DFT results

1. CdIn2GeN4 in I-42m: HSE computed least direct gap 1.15 eV, computed band gap with spin-orbit coupling 1.16 eV
2. hexagonal Zn(10-10) deposited on tetragonal KInTe2(110): r²SCAN+rVV10 (remark: this method failed a lab check: work of separation) work of separation 0.313 J/m²
3. Pt(001) on Ta2O5(110) (B-type pentoxide structure): r²SCAN+rVV10 with HSE06 band edges electron barrier 2.28 eV; vs experiment: Pt on Ta2O5: Schottky barrier for electrons = 0.7 eV (film, in Pt/Ta2O5/HfO2-x/Ti memristor stack)
4. L12 VIr3(111) deposited on MoSi2-type TaNi2(110), fit 2: r²SCAN+rVV10 work of separation 5.43 J/m², shortest distance across 2.61 Å, contact potential 0.655 eV
5. cubic ScAl3(100) deposited on tetragonal AgIn5Se8(001): r²SCAN+rVV10 (remark: this method failed a lab check: work of separation) work of separation 1.26 J/m²
6. V3Sn in Cmcm: r²SCAN energy of formation -0.10 eV/atom; vs experiment: V3Sn (cubic, Pm-3n): formation enthalpy = -66.9 kJ/mol (298 K)
7. orthorhombic TaVO5(100) deposited on cubic Si(111): r²SCAN+rVV10 shortest distance across 1.67 Å
8. amorphous SiO2/HfO2 with an oxide layer of 50% Li and 50% Mo: r²SCAN (remark: a learned potential made the glass) threshold shift -0.752 V, added thickness 2.74 Å, energy per cation from its crystalline oxide -0.482 eV
9. GaN/In0.125Al0.625Ga0.25N on GaN(10−10): HSE06 + spin-orbit coupling electron barrier from the first layer into the second 0.274 eV, computed first layer's gap 3.22 eV, computed second layer's gap 3.74 eV
10. Ru on InP(110): r²SCAN interface energy 0.801 J/m²
11. zinc-blende BeTe(111)B/monoclinic Te2O5(100) stack: r²SCAN+rVV10 with HSE06 band edges valence offset (film less substrate) 2.15 eV, conduction offset (film less substrate) 1.20 eV
12. La3AlGe in Pmc21: r²SCAN largest atomic moment 0.09 μB, magnetisation 0.00 T, size of the spin polarisation at Fermi level 4 %, lead of parallel spins over the best other order 4 meV per magnetic atom
13. Mn4Al11 in P-1: r²SCAN density 4.02 g/cm³, energy above competing phases 9 meV/atom, cohesive energy 3.72 eV/atom, states at Fermi level 0.30 per eV per atom
14. I4/mmm Sr4P2O(101) on P63mc CdSe(10-10): r²SCAN+rVV10 with HSE06 band edges valence offset (film less substrate) 0.409 eV, conduction offset (film less substrate) 0.857 eV
15. Pnma YScO3(100) on Fm-3m CaF2(110): r²SCAN+rVV10 work of separation 1.19 J/m², shortest distance across 2.17 Å, interface dipole 1.96 eV
16. monoclinic Ni3Sn4(001) deposited on zinc-blende AlSb(100): r²SCAN+rVV10 (remark: this method failed a lab check: work of separation) work of separation 1.36 J/m²